First-principles data

Compound; System; Method; Remark; Result
gaseous Al(allyl)Me2; name: (allyl)dimethylaluminium; B2GP-PLYP-D3(BJ)//ωB97X-D3(BJ); not checked against measurements; "vertical ionization potential 8.59 eV; adiabatic ionization energy 7.76 eV"
gaseous Ir(CO)(CNMe); name: carbonyl(methyl isocyanide)iridium; r2SCAN-D4//ωB97X-D3(BJ); not checked against measurements; "vertical ionization potential 7.49 eV; EA_adiab 1.73 eV; vertical detachment energy (VDE) of the anion 2.47 eV"